DFT results

Calculations on Cu substituting for Si (next to 2 Co and 2 Ni) in CoNi2Si6 (space group Immm) (1 in 24) with DFT-PBEsol yield an energy of substitution of 0.82 eV.
With DFT-PBE, we obtain for a H_{i}[0] center in nickel(II) sulfide (NiS) (space group P42/mmc) (S-rich limit, 32-atom supercell) an E_form of -0.03 eV.
Calculations on a (100) slab of Co2RuV3Si3 (space group Imm2) (film thickness 7.7 Å) with DFT-PBEsol yield a ⟨d_NN⟩ of 2.266 Å, a z_max − z_min of the slab's atomic positions of 6.006 Å and a minimum distance between any two atoms of 2.166 Å.
Calculations on a (100) slab of anti-rutile dititanium nitride (film thickness 7.4 Å) with DFT-PBE yield an E_vac − E_F of 3.29 eV.
With PBEsol+D3, we obtain for a 2D slab of BiSbS3 (space group C2/m) (1L) (remark: doubtful: it includes the strain energy of another functional's geometry) an energy of cleavage of 0.47 J/m2.
Calculations on a (11-20) slab of Ga2NP (space group R3m) (film thickness 5.3 Å) with DFT (LDA) yield an ionization energy of 5.41 eV.
With AM05, we obtain for ordered CaSi0.25Ge1.75 (space group R3m) (remark: doubtful: it includes the strain energy of another functional's geometry) an enthalpy of formation of -0.48 eV/atom.
With SevenNet-l3i5 (machine-learned potential), we obtain for ε-indium monoselenide (space group P-6m2) (remark: doubtful: it includes the strain energy of another functional's geometry) an enthalpy of formation of -0.51 eV/atom. In the lab, InSe (phase not stated) shows a formation enthalpy of -28 kcal/mol (298 K).
With DFT-PBE, we obtain for a Fe_{Si}[0] center (site 1 of 2) in Co6Fe2MnSi3 (space group I4/mmm) (24-atom supercell, referenced to the pure elements) an E_form of 1.44 eV.
Calculations on Co2Mg9Ca (space group P6/mmm) with DFT (LDA) yield a D(E) averaged from about 0.4 eV below to about 0.4 eV above E_F of 0.696 states/eV per atom.
With DFT (LDA), we obtain for a (100) slab of Ti2CSi (space group Imm2) (film thickness 7.3 Å) a D(E) averaged from about 0.2 eV below to about 0.2 eV above E_F of 0.971 states/eV per atom.
With DFT-PBEsol, we obtain for a (100) slab of AlY2Si2 (space group Immm) (film thickness 6.1 Å) a ⟨d_NN⟩ of 2.666 Å, a z_max − z_min of the slab's atomic positions of 4.091 Å and a minimum distance between any two atoms of 2.400 Å.